DFT results

Compound	Symmetry	Case	Functional	Remark	Result
Rh(acac)3 adsorbed on H-precovered Rh(111) (5.1 H/nm²)	-	1.57 nm² cell, acac: acetylacetonate	RPBE//rev-vdW-DF2	the same calculation in rev-vdW-DF2 missed its lab check on clean surfaces	binding energy to the surface (negative if bound) 1.75 eV; coverage-induced change in adsorption energy from the clean surface (positive if weaker) 0.20 eV
gas-phase ion-pair formation e⁻ + HfCp2Br2 → HfCpBr2⁺ + Cp⁻ + e⁻	-	-	PBE0-D3(BJ)//ωB97X-D3(BJ)	not checked against measurements	thermodynamic energy threshold E_thr at 0 K 8.84 eV
a shorted capacitor of tetragonal (P4mm) BaTiO3 (001) between Ir(001) electrodes	-	16 cation planes thick, ending in TiO2 below and BaO above, fcc Ir strained to fit the film, abrupt single-domain model	r2SCAN+rVV10	not checked against measurements; carriers spilled into the film in r2SCAN+rVV10, so barriers and fields reflect a pinned band edge, not the interface; such voltages were far off in lab checks, mostly with the wrong sign	built-in bias from the top-minus-bottom electron barrier difference at zero electric displacement 0.32 V
gas-phase ion-pair formation e⁻ + SeMe(SH) → Se(SH)⁻ + CH3⁺ + e⁻	-	-	CCSD(T)//ωB97X-D3(BJ)	not checked against measurements	thermodynamic energy threshold E_thr at 0 K 10.21 eV
dissociative ionization of gaseous WF2(NH2) into WF(NH2) + F⁺ + 2 e⁻ by electron impact	-	-	r2SCAN-D4//ωB97X-D3(BJ)	not checked against measurements; a ground state's spin is unsure	thermodynamic energy threshold E_thr at 0 K 23.68 eV
NiSi2	Fm-3m	substrate-free layer, 1.71 nm thick, parallel to the (110) plane, [001] transport, 9 ML slab, 300 K	PBEsol on rescaled r2SCAN geometries	not checked against measurements	G_ball/W 11.9 G₀/nm; area-normalized ballistic conductance 0.537 ×10¹⁵ S/m²; Sharvin conductance per unit area relative to the bulk value 0.973; electrical conductivity normalized to the bulk value for the same constant relaxation time 0.795
(101)-oriented α-cristobalite SiO2 with a single-silanol surface concentration of 4.9 × 10¹⁴ cm⁻²	-	B atom (in B2H5; bonded to 3 H and B, and to O of the surface) of the adsorbed product of the step O-H* + B2H6 → O-B2H5* + H2, areal coverage of 0.61 per square nanometer	PBEsol ΔSCF on r2SCAN+rVV10 geometries	its lab check passed, but had no case like this; the product may have lower forms	B 1s core-electron binding energy (CEBE) from the adsorbate-free substrate's vacuum level on a scale anchored to one measured line 197.68 eV
OsYB4	Pbam	geometry optimized at the r²SCAN level, axis convention c < a < b	HSE06	-	G/A (ballistic) across (001) 0.196 ×10¹⁵ S/m²; G/A (ballistic) across (100) 0.242 ×10¹⁵ S/m²; G/A (ballistic) across (010) 0.212 ×10¹⁵ S/m²; G/A (ballistic) across (110) 0.240 ×10¹⁵ S/m²; G/A (ballistic) across (101) 0.215 ×10¹⁵ S/m²; G/A (ballistic) across (011) 0.202 ×10¹⁵ S/m²
H interstitial in a stack of monoclinic HfO2(010) between two TiN(001) electrodes with 3.7 more O per nm²	-	at interface 1, 2.2 Å away from the last atomic plane of the electrode, 9.4×10¹³ cm⁻²	HSE06	one site in one model	number of electrons transferred from the defect to the electrode (Bader) 0.50; QTAIM atomic charge of H 0.61 e
conversion of adsorbed Ir(CH2CHCH2)(CO)3 and adsorbed oxygen into adsorbed Ir(CH2CHCH2)(CO)2 and adsorbed CO2 on Ir(111)	-	-	harmonic transition-state theory on RPBE//rev-vdW-DF2	a bond is so stretched that an adsorbate may be little more than its pieces; a ligand is bound by another atom than usual; a lower path, on which other bonds change too, may exist; only an estimate, as no saddle converged; further bonds break past the saddle	log10 k_fwd (s⁻¹ per site, unit coverages) at 200 °C 0.9; log10 k_fwd (s⁻¹ per site, unit coverages) at 300 °C 3.0; log10 k_fwd (s⁻¹ per site, unit coverages) at 400 °C 4.4
pristine Au(111)	-	ordered monolayer of the thiol C2H6S (R-SH → RS* + ½ H2, R = ethyl), molecular coverage 3.92 nm⁻², 2 per periodic cell	r2SCAN+rVV10 on rev-vdW-DF2 geometries	not checked against measurements; without the metal adatoms that real thiolates bind; without the herringbone reconstruction	ΔE_rxn per molecule (vs uncoated surface + gas, negative if favourable) -0.73 eV
orthorhombic Pca2₁ Hf0.5Zr0.5O2	-	no applied stress, one quasirandom Hf16Zr16O64 supercell, single-domain homogeneous reversal by way of the T phase (P4_2/nmc)	r2SCAN+rVV10	-	transition-state cell volume normalised by the number of cation sites 33.55 Å^3; calculated electronic band gap (at the transition state) 4.86 eV